Computed values

With r2SCAN+rVV10 shifted to the HSE06 gap, we obtain for C₉H₁₁Br₂NO₅ (P1̄, #2) a lowest photon energy with direct absorption coefficient α_dir ≥ 1 μm⁻¹ of 4.34 eV, a calculated offset of the absorption onset above the band gap of 0.10 eV, a lowest photon energy with direct absorption coefficient α_dir ≥ 10 μm⁻¹ of 6.06 eV, an α_dir(589 nm) of 0.00 per μm and a limiting efficiency of a 0.5-micrometre-thick solar cell based on the direct absorption spectrum of 0.0 %.
With r2SCAN shifted to the HSE06 gap, we obtain for Hf₂ON₂ (P1, #1) a lowest photon energy with direct absorption coefficient α_dir ≥ 1 μm⁻¹ of 3.71 eV, a calculated offset of the absorption onset above the band gap of 0.55 eV, a lowest photon energy with direct absorption coefficient α_dir ≥ 10 μm⁻¹ of 4.24 eV, an α_dir(589 nm) of 0.00 per μm and a limiting efficiency of a 0.5-micrometre-thick solar cell based on the direct absorption spectrum of 1.0 %.